Computed values

Calculations on S on C's site next to a vacancy of Si in 4H-SiC (P63mc) (on the hexagonal site of C and the quasi-cubic site of Si, net spin 2 μB at charge 0 and 1 μB at charge -1) with r²SCAN + one-dimensional multiphonon theory with HSE06 coupling (remark: the spin is unsure; from an extrapolated curve; other routes probably dominate; such values missed their lab check badly, and real capture can be far faster) yield a direct MPE hole capture cross section at room temperature (initial charge -1) of 3.2e-20 cm².

With r²SCAN + one-dimensional multiphonon theory with HSE06 coupling, we obtain for a C-for-O substitution adjacent to a La-for-Hf substitution in monoclinic HfO2 (P2_1/c) (4-coordinate O site, mean O–Hf bond length 2.20 Å, spin-only moments 1 μB (charge 0) and 0 μB (charge -1)) (remark: such values missed their lab check badly, and real capture can be far faster) an electron capture cross section by direct multiphonon emission at room temperature for the defect in charge state 0 of 1.3e-17 cm².

With HSE06 + one-dimensional multiphonon theory, we obtain for a S-for-N substitution adjacent to a Ga vacancy in hexagonal GaN (total spin moment of 3 μB in the +1 charge state and 2 μB in the 0 charge state, with a metastable structure in the 0 charge state) (remark: the spin is unsure; the carrier changes its orbital on the way; from an extrapolated curve; other routes probably dominate; such values missed their lab check badly, and real capture can be far faster) an electron capture cross section by direct multiphonon emission at room temperature for the defect in charge state +1 of 1.7e-23 cm², an electron capture cross section by direct multiphonon emission at 150 K for the defect in charge state +1 of 3.2e-24 cm², an electron capture cross section by direct multiphonon emission at 450 K for the defect in charge state +1 of 1.4e-22 cm², a Cn (300 K, direct multiphonon capture, defect charge q = +1 before capture) of 4.5e-16 cm³/s and a thermal activation energy of σn near 300 K, electron capture at q = +1 of 0.11 eV.